Compound & Symmetry & Case & Functional & Remark & Static dielectric constant \\
\hline
SrCoO6Br & P312 & +1% uniaxial strain along [0001], other dimensions held & GGA-PBEsol & doubtful & 13.5 \\